Computed values

When a neutral Tl vacancy in LiTl2FeF6 (space group Fm-3m) (40-atom cell) is calculated with GGA-PBEsol (remark: doubtful), the total spin moment per cell is 19 μ_B.
When a gold-on-nickel substitution (site 6 of 6) in Ni6Cu7Al (space group Amm2) (16.7% Au-doped) is calculated with r²SCAN (remark: doubtful), the total spin moment per cell is 1.913 μ_B.
When a germanium-on-nitrogen substitution in ThNAt (space group P4/nmm) (1/8 substitution) is calculated with r²SCAN+rVV10, the total spin moment per cell is 1 μ_B and the maximum local spin moment is 0.315 μ_B.
When Ba substituting for K in KTaO3 (space group C2/c) (1 in 8) is calculated with SCAN+rVV10, the total spin moment per cell is 1 μ_B and the maximum local spin moment is 0.355 μ_B.
When a phosphorus-on-zinc substitution in orthorhombic perovskite ZnGeO3 (25% P-doped) is calculated with GGA-PBEsol (remark: doubtful: the moment doesn't fit the electron count, so bands are partly filled on this k-mesh), the total spin moment per cell is 0.771 μ_B and the maximum local spin moment is 0.137 μ_B.
We ran PBEsol+SOC on an iridium-on-beryllium substitution in B3 BeTe (1/27 substitution) (remark: doubtful: the moment doesn't fit the electron count, so bands are partly filled on this k-mesh) and found that its total spin moment per cell is 1.22 μ_B, its maximum local spin moment is 0.569 μ_B and its maximum absolute m_orb over all atomic sites is 0.257 μ_B.
We ran optPBE-vdW on a neutral I vacancy (2-fold site) in AlBrI2 (space group Cm) (36-atom cell) and found that its total spin moment per cell is 0.999 μ_B and its maximum local spin moment is 0.093 μ_B.
When neutral antisite gallium on the iron sublattice in Fe3GaSn2 (space group P6/mmm) (supercell of 36 atoms) is calculated with r²SCAN+rVV10 (remark: doubtful), the total spin moment per cell is 3.008 μ_B.
We ran LDA on a neutral missing chlorine atom in a sheet of AsSeCl (supercell of 36 atoms) (remark: doubtful) and found that its total spin moment per cell is 0.489 μ_B and its maximum local spin moment is 0.075 μ_B.
We ran r²SCAN+D3(BJ) on Ge substituting for Bi in demicheleite-(Cl) (BiSCl) (space group Pnma) (1 in 8) and found that its total spin moment per cell is 0.998 μ_B and its maximum local spin moment is 0.282 μ_B.
We ran r²SCAN on a chlorine-on-selenium substitution (site 4 of 4) in BaHgSe2 (space group Pmc21) (1/16 substitution) (remark: doubtful) and found that its total spin moment per cell is 0.333 μ_B and its maximum local spin moment is 0.052 μ_B.
When a selenium-on-antimony substitution (13-fold site) in Ti2Fe3Sb2 (space group R3m) (1/8 substitution) is calculated with r²SCAN, the total spin moment per cell is 15 μ_B and the maximum local spin moment is 2.567 μ_B.
We ran GGA-PBEsol on Bi substituting for Te (next to 2 Ba, 1 Ca and 3 Sr) in BaSr2CaTe4 (space group P2/m) (1 in 16) (remark: doubtful: the moment doesn't fit the electron count, so bands are partly filled on this k-mesh) and found that its total spin moment per cell is 0.656 μ_B and its maximum local spin moment is 0.272 μ_B.
We ran GGA-PBEsol on a nickel-on-cobalt substitution (next to 8 Co and 4 Pd) in Co5Pd3 (space group I4/mmm) (5% Ni-doped) (remark: doubtful: differences from other cells or methods may come from unequal k-meshes, smearings or other settings) and found that its total spin moment per cell is 38.98 μ_B.
We ran r²SCAN on a neutral missing chlorine atom (site 2 of 2) in KLaIn2Cl6 (space group R3) (supercell of 30 atoms) and found that its total spin moment per cell is 1 μ_B and its maximum local spin moment is 0.142 μ_B.
When a hydrogen-on-oxygen substitution (site 1 of 3) in Bi2SO6 (space group C2/c) (2.78% H-doped) is calculated with r²SCAN+D4, the total spin moment per cell is 1 μ_B and the maximum local spin moment is 0.187 μ_B.
When a nitrogen-on-oxygen substitution (5-fold site) in Sr2NiPoO6 (space group C2/m) (1/18 substitution) is calculated with r²SCAN+rVV10, the total spin moment per cell is 1 μ_B and the maximum local spin moment is 0.515 μ_B.
We ran GGA-PBEsol on a neutral missing iodine atom in K2TeI4 (space group I4/mmm) (supercell of 28 atoms) and found that its total spin moment per cell is 1 μ_B and its maximum local spin moment is 0.345 μ_B.
We ran GGA-PBEsol on a titanium-on-aluminum substitution (site 1 of 2) in Ba2AlTaO6 (space group R-3m) (1/4 substitution) (remark: doubtful) and found that its total spin moment per cell is 0.500 μ_B and its maximum local spin moment is 0.253 μ_B.
When a neutral fluorine interstitial in ordered Sr0.75Ca0.25F2 (space group I4/mmm) (supercell of 48 atoms) is calculated with GGA-PBEsol, the total spin moment per cell is 1 μ_B and the maximum local spin moment is 0.390 μ_B.
When an arsenic-on-sulfur substitution (site 1 of 2) in Cd7S4Se3 (space group R3) (1/8 substitution) is calculated with TM (remark: doubtful), the total spin moment per cell is 1 μ_B and the maximum local spin moment is 0.153 μ_B.
We ran r²SCAN+rVV10 on a lead-on-indium substitution in AgInPtO4 (space group Imma) (1/4 substitution) (remark: doubtful: the moment doesn't fit the electron count, so bands are partly filled on this k-mesh) and found that its total spin moment per cell is 0.614 μ_B and its maximum local spin moment is 0.072 μ_B.
We ran r²SCAN+rVV10 on a ruthenium-on-gallium substitution in hexagonal InGaO3 (space group P63/mmc) (1/6 substitution) and found that its total spin moment per cell is 3.062 μ_B and its maximum local spin moment is 1.945 μ_B.
When a sulfur-on-phosphorus substitution in CuAl3P2Se2 (space group P-4m2) (1/8 substitution) is calculated with GGA-PBEsol (remark: doubtful), the total spin moment per cell is 0.373 μ_B and the maximum local spin moment is 0.013 μ_B.
We ran GGA-PBEsol on a neutral Sb vacancy in CsKAgSb (space group P21/m) (32-atom cell) (remark: doubtful) and found that its total spin moment per cell is 0.250 μ_B and its maximum local spin moment is 0.012 μ_B.
We ran GGA-PBEsol on an iron-on-silicon substitution in SiO2 (space group I-42d) (6.25% Fe-doped) and found that its total spin moment per cell is 4 μ_B and its maximum local spin moment is 2.881 μ_B.
We ran r²SCAN+rVV10 on a neutral I vacancy in a sheet of Ca2MnI6 (36-atom cell) and found that its total spin moment per cell is 19 μ_B and its maximum local spin moment is 4.550 μ_B.
We ran r²SCAN+D3(BJ) on a carbon-on-oxygen substitution (4-fold site) in orthorhombic perovskite YGaO3 (1/24 substitution) and found that its total spin moment per cell is 2 μ_B and its maximum local spin moment is 1.091 μ_B.
We ran GGA-PBEsol on a neutral H interstitial in KInW2O8 (space group P-3m1) (36-atom cell) and found that its total spin moment per cell is 1 μ_B.
When an iron-on-calcium substitution in CaCuO2 (space group P4/mmm) (1/8 substitution) is calculated with HSE03 (remark: doubtful: the k-mesh, or the interpolation on it, may be too coarse), the total spin moment per cell is 1.997 μ_B.
When a tin-on-chromium substitution in K2NaCrF6 (space group Fm-3m) (1/4 substitution) is calculated with r²SCAN+rVV10, the total spin moment per cell is 10 μ_B and the maximum local spin moment is 2.541 μ_B.
We ran HISS on a neutral missing vanadium atom in Ta5VCN5 (space group P3m1) (supercell of 48 atoms) (remark: doubtful: the run may have ended in a false, metastable or unconverged electronic or spin state) and found that its total spin moment per cell is 1.515 μ_B and its maximum local spin moment is 0.837 μ_B.